silanol-terminated SiO2 (α-cristobalite, (101) face) with 4.9 single ≡Si–OH sites per nm², C atom (in C8H12Ir; bonded to 2 H and 2 C; one of 4 alike) of the adsorbed product of the step O-H* + Ir(EtCp)(cod) → O-Ir(cod)* + EtCpH (cod = 1,5-cyclooctadiene), coverage 0.61 per nm² | r2SCAN ΔSCF on r2SCAN+rVV10 geometries (remark: not checked against measurements; the product may have lower forms) | core-level C 1s binding-energy shift (relative to C bonded to 2 H and 2 C in gaseous Ir(EtCp)(cod), 1.50 and 1.52 Å from its heavy neighbours): -0.45 eV | initial-state part of the C 1s shift (relative to C bonded to 2 H and 2 C in gaseous Ir(EtCp)(cod), 1.50 and 1.52 Å from its heavy neighbours): 0.11 eV | final-state (screening) part of the C 1s shift (relative to C bonded to 2 H and 2 C in gaseous Ir(EtCp)(cod), 1.50 and 1.52 Å from its heavy neighbours): -0.56 eV